Simulation summary

crystal & symmetry & method & result \\
\hline
Li$_{3}$NbS$_{4}$ & P-43m & MACE-MPA-0 (machine-learned potential) & polycrystalline shear modulus in the Voigt-Reuss-Hill approximation 8.91 GPa; VRH Young's modulus 22.36 GPa; C$_{11}$ 39.43 GPa; C$_{12}$ 3.08 GPa; C$_{44}$ 5.28 GPa; Hill-averaged Poisson ratio 0.255 \\
Na$_{3}$As & P6$_{3}$/mmc & PBEsol & polycrystalline shear modulus in the Voigt-Reuss-Hill approximation 13.96 GPa; VRH Young's modulus 34.97 GPa; C$_{11}$ 46.57 GPa; C$_{12}$ 19.38 GPa; C$_{13}$ 5.96 GPa; C$_{33}$ 56.81 GPa \\
LaPt$_{2}$GeSi & Pmm2 & PET-MAD-S 1.6 (machine-learned potential) & polycrystalline shear modulus in the Voigt-Reuss-Hill approximation 38.62 GPa; VRH Young's modulus 104.7 GPa \\
ordered In$_{0.75}$Ga$_{0.25}$As & P-43m & PET-OMAD-S (machine-learned potential) & polycrystalline shear modulus in the Voigt-Reuss-Hill approximation 26.94 GPa; VRH Young's modulus 69.60 GPa; C$_{11}$ 79.20 GPa; C$_{12}$ 43.92 GPa; C$_{44}$ 35.79 GPa; Hill-averaged Poisson ratio 0.292 \\